Computed values

Compound, Symmetry, Theory, net magnetization [Bohr magnetons per atom]
orthorhombic Bi2SiO5, "Cmc2_1, No. 36", DFT (r2SCAN), 0.00
monoclinic RhSiAs, "P2_1/c, No. 14", DFT (r2SCAN), 0.00
KCuNb2O6, C2/m, DFT (r2SCAN), 0.00
rhombohedral LaThN2, "R-3m, No. 166", DFT-PBE, 0.00
tetragonal TiO2, "P4/nmm, No. 129", r²SCAN+D4, 0.00
triclinic NbTe2I2, "P-1, No. 2", HSE06+D3, 0.00
BaTh2As3, P-3m1, DFT (r2SCAN), 0.00
tetragonal Ir2Be, "I4/mcm, No. 140", DFT-PBE, 0.00
OsAl3, P42/mnm, DFT (r2SCAN), 0.00
orthorhombic SiC, "Pnnm, No. 58", DFT (r2SCAN), 0.00
hexagonal Re47Pt, "P-62m, No. 189", DFT (r2SCAN), 0.00
monoclinic PdP2Br2, "P2_1/c, No. 14", DFT (r2SCAN), 0.00
C15 NaPt2, "Fd-3m, No. 227", r²SCAN+rVV10, 0.00
monoclinic Ca4PbI4, "C2/m, No. 12", rev-vdW-DF2, 0.00
orthorhombic RhTaO4, "Cmmm, No. 65", DFT (r2SCAN), 0.00
hexagonal LuNbN2, "P6_3/mmc, No. 194", DFT-PBE, 0.00